formula & system & functional & remark & energy of the molecule beside the bond before it reacts (relative to the free gas and the empty glass) [eV] \\
\hline
Si30C10O55H30 model of organosilicate glass (SiCOH) with a methyl-to-silicon ratio of 1:3 & reaction Si-O + CH3OH → Si-OCH3 + H-O of one molecule with one Si-O bond, site selected as typical, Si–O distance 1.64 Å, first shell of 3 O and 1 C for the attacked Si and 2 Si for the leaving O, Si–O–Si = 132° & r2SCAN+rVV10 & not checked against measurements; the glass is a bond-switching model & -0.48 \\
amorphous Si-O-C network in which 9% of the atoms are C and none are H (model stoichiometry Si42C10O64) & reaction Si-C + H2S → Si-SH + H-C of one molecule with one Si-C bond, local environment of one typical 1.89 Å bond: 2 O and 2 C around the attacked Si, 4 Si around the leaving C, whose remaining bonds make 82°, 112° and 120° with that bond & r2SCAN+rVV10 & not checked against measurements; the glass is a bond-switching model & -0.42 \\
glassy GeSe & reaction Ge-Ge + NH3 → Ge-NH2 + H-Ge of one molecule with one Ge-Ge bond, at one 2.5 Å bond picked for a low transition state, with the attacked Ge bonded to 4 Ge, and the leaving Ge to 3 Se and 1 Ge at angles of 92°, 93° and 148° to the bond & rev-vdW-DF2 on r2SCAN+rVV10 geometries & not checked against measurements; a learned potential made the glass & 0.46 \\
glassy GeS2 & reaction S-S + H2O → S-OH + H-S of one molecule with one S-S bond, reacting bond 2.06 Å long, chosen for a low transition-state energy, attacked atom S bonded to 1 S and 1 Ge, leaving atom S bonded to 1 S and 1 Ge, angle 100° to the bond & r2SCAN+rVV10 & not checked against measurements; a learned potential made the glass & -0.47 \\
amorphous Zr2Al2O7 & reaction Al-O + H2 → Al-H + H-O of one molecule with one Al-O bond, at one 1.83 Å bond picked as typical, with the attacked Al bonded to 5 O, and the leaving O to 2 Al and 1 Zr at angles of 105° and 152° to the bond & PBE0-D3(BJ) on r2SCAN+rVV10 geometries & not checked against measurements; a learned potential made the glass; the search is unsure in glasses with a metal & 0.52 \\
glassy As2Se3 & reaction As-Se + HCl → As-Cl + H-Se of one molecule with one As-Se bond, one site chosen for a low-lying TS, d(As–Se) = 2.42 Å, ∠As–Se–As = 105°, 3 Se on the attacked As, 2 As on the leaving Se & rev-vdW-DF2 on r2SCAN+rVV10 geometries & not checked against measurements; a learned potential made the glass & -0.42 \\
bridged organosilica glass (SiCOH) with 25% CH2 and 75% O bridges (simulated as Si32C16O48H32) & reaction Si-C + H2S → Si-SH + H-C of one molecule with one Si-C bond, for one representative 1.86 Å Si–C bond, attacked Si coordinated by 2 O and 2 C, leaving C by 2 H and 2 Si, at 107°, 110° and 115° to the breaking bond & r2SCAN on r2SCAN+rVV10 geometries & not checked against measurements; the glass is a bond-switching model & -0.18 \\
amorphous Si2N2O & reaction Si-O + H2S → Si-SH + H-O of one molecule with one Si-O bond, at one 1.64 Å bond picked as typical, with the attacked Si bonded to 1 O and 3 N, and the leaving O to 2 Si at an angle of 114° to the bond & PBE0-D3(BJ) on r2SCAN+rVV10 geometries & not checked against measurements; a learned potential made the glass; other bonds change too & 1.15 \\
a-SiOCN containing 11 at.% H (Si40O40N18C10H14 cell) & reaction Si-C + HBr → Si-Br + H-C of one molecule with one Si-C bond, at one Si–C bond, 2.03 Å long, picked to give a low transition state, the attacked Si bound to 1 O, 1 N and 2 C and the leaving C bound to 4 Si at 99°, 115° and 116° to the bond & r2SCAN+rVV10 & not checked against measurements; the glass is a bond-switching model & -0.55 \\
glassy WO3 & reaction W-O + H2O → W-OH + H-O of one molecule with one W-O bond, 1.69 Å W–O, a typical choice, attacked W with 5 O around it, leaving O with 1 W around it & PBE0-D3(BJ) on r2SCAN+rVV10 geometries & not checked against measurements; a learned potential made the glass; its cells are open ones, with large voids; the search is unsure in glasses with a metal & -0.55 \\
glassy GeSe2 & reaction Se-Se + HCl → Se-Cl + H-Se of one molecule with one Se-Se bond, at one 2.34 Å bond picked for a low transition state and for a low product, with the attacked Se bonded to 1 Se and 1 Ge, and the leaving Se to 1 Se and 1 Ge at an angle of 101° to the bond & r2SCAN+rVV10 & not checked against measurements; a learned potential made the glass; counted from a lower form of the glass & -0.43 \\
glassy Nb2O5 & reaction Nb-O + H2S → Nb-SH + H-O of one molecule with one Nb-O bond, single site chosen for a low-energy product: bond length 1.83 Å, Nb under attack with 5 O neighbors, departing O with 2 Nb neighbors and a bond angle of 109° & rev-vdW-DF2 on r2SCAN+rVV10 geometries & not checked against measurements; a learned potential made the glass; the search is unsure in glasses with a metal & -0.13 \\